DFT results

With TASK on r²SCAN geometries, we obtain for rutile GeO₂:Mo (P42/mnm) with Mo_Ge on 2.08% of Ge sites, 7.5×10²⁰ cm⁻³ (periodically repeated neutral dopants, lattice constants fixed at the undoped r2SCAN values, no SOC) (remark: not checked against measurements) a calculated mean energy of the third-lowest majority-spin in-gap impurity band relative to the VBM of 2.83 eV, a calculated bottom of the third-lowest majority-spin impurity band in the gap (above the valence band edge) of 2.83 eV, a calculated top of the third-lowest majority-spin impurity band in the gap (above the valence band edge) of 2.83 eV, a filling fraction of the third-lowest majority-spin impurity band inside the gap of 0.0 %, a share on Mo of the third-lowest majority-spin impurity band in the gap of 76 % and a share on Mo's neighbors of the third-lowest majority-spin impurity band in the gap of 21 %.